Simulation summary

Task: estimate the r2SCAN+U result for MnOF2 (Cc).
Answer: net moment 0.00 μB/atom